[r2SCAN meta-GGA] Sn6Se2TeS3 (space group C2) (remark: doubtful: the cell and its end members may not have kept one structure): energy of mixing ΔE_mix (reference states: Sn3SeTe2 and Sn3SeS2, both in space group Immm) = 4.282 meV per atom
[DFT (PBEsol)] Sn6Se2Te3S (space group C2) (remark: doubtful: the cell and its end members may not have kept one structure): energy of mixing ΔE_mix (reference states: Sn3SeTe2 and Sn3SeS2, both in space group Immm) = 12.47 meV per atom